r²SCAN+rVV10 predicts that a neutral oxygen vacancy defect (Vac_O) in SrLaMgFeO6 (P21/m) (in the oxygen-rich limit) has an E_f of 2.21 eV.
the study of a defect (r²SCAN, against HSE06's band edges, with one trapped carrier's self-interaction removed) gives lithium replacing beryllium (Li_Be) in CuMg7Zn8Be15AlTe32 (P-42m) a defect formation enthalpy at mid-gap EF under the growth conditions most favourable to the defect of -0.13 eV.
DFT (r2SCAN) predicts that SrCa3LaYHf8Cu3Te6 (I4/mmm) has a net magnetic moment μ of 0.00 μ_B/atom.
hybrid DFT (HSE06) predicts that Mg3B2N4 (P42/nnm) has a calculated VBM–CBM gap of 3.65 eV.
HSEsol gives S2O5 (P1) a calculated VBM–CBM gap of 6.68 eV.
hybrid DFT (HSE06) gives copper titanium sulfide (Cu4TiS4) (R3m) a volume of 18.6 Å^3/atom.
DFT (r2SCAN) predicts that the orthorhombic CrB(111) surface has a work function of 5.04 eV. When CrB (Cmcm) is measured, the work function is 3.03 eV (298 K).
DFT (r2SCAN) predicts that CsZr8Ga2Si4As2 (Cmmm) has a bulk modulus B0 of 91 GPa.
DFT (r2SCAN) predicts that the (110) surface of manganese titanium oxide (Mn2Ti3O8) (P4332) has an ionization potential (IP) of 6.10 eV.
hybrid DFT (HSE06) predicts that AgNbO3 (R3c) has an E_f of -1.94 eV per atom.
HSE06 with spin-orbit coupling where it matters, at 300 K gives wurtzite BeTe a valence-band DOS effective mass md* from HSE06 of 0.37 m_e.
DFT (r2SCAN) predicts that palladium gallium arsenide (Pd7GaAs2) (I4/mmm) has an E_f of -0.44 eV per atom.
DFT (r2SCAN) predicts that rubidium chromium oxide (Rb2Cr4O7) (P21/m) has a volume of 12.1 Å^3/atom.
the study of adsorption in HSE06 (starting from r²SCAN's structures) gives the Bi2SbO6(100) surface (C2/c) (slab: large) an energy of adsorption of OH from the Heyd–Scuseria–Ernzerhof (HSE06) functional of 2.39 eV.
r²SCAN+rVV10 gives the (10-14) surface of molybdenum boride (MoB4) (R-3m) a surface energy of 3.17 J m⁻².
vdW-DF-cx gives calcium magnesium silicide (CaMgSi) (P4/nmm) an E_f of -0.46 eV per atom.